DFT results

| formula | symmetry | case | method | remark | result |
|---|---|---|---|---|---|
| gas-phase dissociation LaH(OEt)2 → LaH(OEt) + OEt | - | - | PBE0-D3(BJ)//ωB97X-D3(BJ) | not checked against measurements; a structure keeps a stray imaginary mode | bond cleavage energy at 0 K 4.55 eV |
| O transfer from adsorbed HCOOH to the surface, leaving adsorbed CHOH, on Ru(0001) already bearing 1.9 MeCp ligands per square nanometer | - | supercell area of 1.59 nm² | harmonic transition-state theory on optB88-vdW//rev-vdW-DF2 | the same calculation in rev-vdW-DF2 missed its lab check on clean surfaces' barriers; an adsorbed state may be short-lived | common logarithm of the rate constant of the back reaction in s⁻¹ per site, at 300 °C and unit coverages 2.1 |
| reaction Cu(hfac)(cod)* → Cu(hfac)* + cod* on Al-terminated θ-CuAl2(001) precovered with 21.9 Cu per nm² | - | 1.83 nm² cell, cod: 1,5-cyclooctadiene, hfac: hexafluoroacetylacetonate | rev-vdW-DF2 | this method missed its lab check on clean surfaces' barriers; the barrier may be far too high, as the path may not begin at the reactant's lowest pose; counts from the reactant's rearranged layer; the top may be too high, as its layer is in a higher form than the reactant's; the layer is metastable; only an estimate, as no saddle converged | transition-state energy referenced to the vapor-phase reactant -1.65 eV |
| SrTiO₃ (perovskite, 8 f.u. cell, 4 Na in place of Sr, 4 Nb in place of Ti) | - | single SQS, zero stress, space group P1 | r2SCAN+rVV10 | not checked against measurements | ⟨Sr–X⟩ bond length 2.675 Å; shortest nearest-neighbour bond length at Sr sites 2.487 Å; Sr effective coordination number 10.3; maximum displacement d_max of Sr from its ideal site 0.24 Å; ⟨Na–X⟩ bond length 2.601 Å; shortest nearest-neighbour bond length at Na sites 2.392 Å |
| diamond cubic Si | - | Ni–S defect pair (Niᵢ–S_{Si}), charge +1, spin 1/2, about C1 symmetry, nucleus: Si with 1 S at 2.32 Å and 3 Si at 2.34 to 2.37 Å, 4.21 Å from the atom with the most spin | DFT-HSE06 | the isotropic part lacks core polarization | A_iso(²⁹Si) -4.75 MHz; anisotropic ²⁹Si hyperfine constant b (A∥ = a + 2b) -5.35 MHz |
| zinc-blende ZnS | No. 216 | Na–Ag defect pair (Na_{Zn}–Ag_{Zn}), lowest-energy configuration for each charge state | DFT-r2SCAN | the pair may not be bound; not checked against measurements | (1−/2−) charge transition level above the VBM 0.98 eV; dε(-1/-2)/dP, referenced to the VBM 7 meV/GPa; pressure coefficient of EC − ε(-1/-2) 52 meV/GPa |
| zinc-blende ZnSe | No. 216 | Si incorporated on the Zn sublattice (Si_{Zn}), charge state +2, free-carrier scattering neglected, defect concentration 1 × 10²⁰ cm⁻³ | r2SCAN + T-matrix and Boltzmann transport | this method missed its lab check on dopants that give free carriers; the defect's scattering is probably a little low | κph at T = 200 K 19.9 W/(m K); κph at T = 400 K 10.3 W/(m K); κph at T = 600 K 6.81 W/(m K) |
| periclase (MgO) | - | Na–B defect pair (Na_{Mg}–B_{Mg}), charge +1, spin 1/2, about C1 symmetry, nucleus: Mg with 6 O at 2.05 to 2.15 Å, 2.15 Å from the atom with the most spin | r2SCAN on HSE06 geometries | - | e²qQ/h for ²⁵Mg 3.33 MHz; net unpaired spin inside the atomic Voronoi polyhedron -0.005 electrons |